Calculated properties

| crystal | space group | functional | result |
|---|---|---|---|
| monoclinic platinum cobalt tin silicide (PtCo3Sn2Si2) | Pm, monoclinic | DFT-r2SCAN | theoretical density 9.187 g/cm³; mean NN distance 2.333 Å; lattice constant a 5.478 Å; lattice parameter b 3.485 Å; c 6.304 Å; lattice angle β of the conventional cell 92.06 degrees |
| CdNiTe2 | R-3m | DFT-PBEsol | theoretical density 7.955 g/cm³; mean NN distance 2.719 Å; lattice constant a 3.845 Å; c 20.85 Å; average distance from the Cd site to its 6 nearest neighbors 3.067 Å |
| hexagonal lanthanum zinc silicide (LaZn3Si2) | P6/mmm, hexagonal | DFT-PBEsol | theoretical density 6.132 g/cm³; mean NN distance 2.660 Å; lattice constant a 5.552 Å; c 3.968 Å; average distance from the Zn site to its 4 nearest neighbors 2.551 Å |
| tetragonal hafnium tantalum niobium carbide (Hf2TaNbC4) | P4mm, tetragonal | DFT-PBE | theoretical density 11.89 g/cm³; mean NN distance 2.250 Å |